r2SCAN+rVV10 run on amorphous Si3N4 with 4.3 NH2 and 4.3 NH per nm², reaction N-H* + SiMe3(OMe) → N-SiMe3* + MeOH (SiMe3(OMe) = methoxytrimethylsilane), 1.16 nm² cell (remark: this method missed its lab check on barriers; a higher saddle may lie on the way; its edge-sharing tetrahedra may be unusually reactive; one patch of a glass that a learned potential made; the slab has a lower form) finished: barrier height measured from the adsorbed state = 1.42 eV, transition-state energy referenced to the reactants at infinite separation = 0.70 eV